DFT results

Formula  Case  Theory  Remark  ΔE_onset (O K-edge XAS, relative to the same atom without the defect) [eV]  Shift in the center of gravity of the O K-edge absorption relative to the same atom without the defect [eV]
amorphous InGaO_x (In/Ga = 2/1)  O atom (neighbours Ga at 1.90 Å (which has 5 O), Ga at 1.99 Å (4 O), In at 2.13 Å (6 O), In at 2.43 Å (6 O); 2.79 Å from the defect) at an O vacancy (charge +2; the missing O was bonded to 1 In and 2 Ga; nearest metals Ga at 2.3 Å, Ga at 2.4 Å, In at 2.4 Å, Ga at 3.1 Å and Ga at 3.1 Å)  LAK with a full core hole on r2SCAN geometries  such values missed their lab check; a learned potential made the glass; the structure isn't a minimum in HSE06; includes a lasting rearrangement of the glass  -0.53  0.08
amorphous GaZnO_x (Ga/Zn = 1/1)  O atom (neighbours Zn at 1.98 Å (which has 4 O), Zn at 1.98 Å (4 O), Zn at 2.01 Å (4 O), Zn at 2.03 Å (4 O); 2.69 Å from the defect) at an O vacancy (charge +2; the missing O was bonded to 1 Ga and 2 Zn; nearest metals Zn at 1.9 Å, Ga at 2.4 Å, Zn at 2.4 Å, Ga at 2.7 Å and Zn at 2.8 Å)  r2SCAN with a full core hole  such values missed their lab check; a learned potential made the glass  0.43  -0.06